Computed values

| Crystal | Space group | Case | Method | Outward displacement from the bulk position normal to the vicinal surface [Å] | Average relative bond-length change Δd/d_bulk [%] | Mean energy of the filled d states (E_F set to zero) [eV] | Atomic magnetic moment [μ_B] |
|---|---|---|---|---|---|---|---|
| cobalt metal | Fm-3m | close-packed B-type step (triangular microfacet) on the (111) surface, Co atom coordinated by 7 atoms within 2.94 Å, non-reconstructed (221) vicinal with single-height steps separating terraces of width 7.1 Å | PBEsol | -0.11 | -2.1 | -2.00 | 1.79 |